Simulation summary

At the r2SCAN meta-GGA level, Sr$_{2}$Ag$_{2}$Zn$_{3}$ [C2/m] shows a zz component of the Sr electric-field-gradient tensor in its principal axis system of -2.50 ×10²¹ V/m², a Sr-site field-gradient asymmetry parameter of 0.68, an absolute value of eQV_zz/h at the strontium nucleus of 18.4 MHz, a maximum strontium nuclear quadrupole resonance (NQR) frequency of 2.95 MHz, a zz component of the Ag electric-field-gradient tensor in its principal axis system of 10.0 ×10²¹ V/m² and an Ag-site field-gradient asymmetry parameter of 0.73. According to r2SCAN meta-GGA, tetragonal PrPd2As2 [I4/mmm, no. 139] has a C$_{11}$ of 173 GPa, a C$_{12}$ of 66.1 GPa, a C$_{13}$ of 99.6 GPa, a C$_{33}$ of 158 GPa, a C$_{44}$ of 50.1 GPa and a C$_{66}$ of 31.2 GPa. According to r2SCAN meta-GGA, Ba3GeO4 [Pmn21] has an average Ba Bader charge of 1.52 e, an average Ge Bader charge of 1.08 e and an average O Bader charge of -1.41 e. At the r2SCAN+rVV10 level, Na4MgBr6 [Cc] shows a formation energy per atom of -1.68 eV/atom.